Calculated properties

compound, space group, system, theory, remark, result
F-covered NiAl(110) (4.3 F/nm² on the terrace), -, "etch step *NiF + *F → NiF2(g) (the Ni is an adatom, and takes F from the terrace), 0.92 nm² cell", r2SCAN+rVV10, -, QTAIM charge of the reacting F atom in the transition state -0.88 e
amorphous SiO2 with 4.1 OH per nm², -, "reaction O-H* + Mo(PhEt)2 → O-Mo(PhEt)(PhEt·H)* (Mo(PhEt)2 = bis(ethylbenzene)molybdenum) at a full inhibitor layer of bis(dimethylamino)dimethylsilane (bound by SiMe2(NMe2)2 + H* → SiC4H12N* + C2H7N; 2.1 per nm²), less one molecule per cell,, 1.45 nm² cell, gas at 10 Pa", transition-state theory on HSE06-D3(BJ)//r2SCAN+rVV10, not checked against measurements; a lower path may exist; a spectator ligand has slipped on or left its metal; an unconfirmed saddle; one patch of a glass that a learned potential made; the reference layer relaxed to a lower form; the slab has a lower form; with estimated vibrations, "base-10 logarithm of the per-site net rate in s⁻¹ at 150 °C, assuming no competing reactions -23.7; base-10 logarithm of the per-site net rate in s⁻¹ at 250 °C, assuming no competing reactions -19.5; base-10 logarithm of the per-site net rate in s⁻¹ at 350 °C, assuming no competing reactions -16.8"
YAl₃, P6₃/mmc, -, RPBE + defect scattering theory, not checked against measurements, "residual resistivity per at.% excess Al in the dilute limit, with Al_Y antisite defects 28.5 μΩ·cm"
Cu₂O(100) with 5.6 bridging OH per 100 Å² (model for the native oxide on copper), -, "reaction [C2H5O]* + MoCl5 → Cl* + [C2H5O]MoCl4 at a full inhibitor layer of ethanol (bound by EtOH + OH* → C2H5O* + H2O; 5.6 per nm²), 1.43 nm² cell, gas at 10 Pa", transition-state theory on HSE06-D3(BJ)//r2SCAN+rVV10, "not checked against measurements; from a constrained structure, not a true saddle; its electronic state is in doubt; other bonds change too; with estimated vibrations", common logarithm of the rate coefficient for the reverse process (per second) at 400 °C 4.5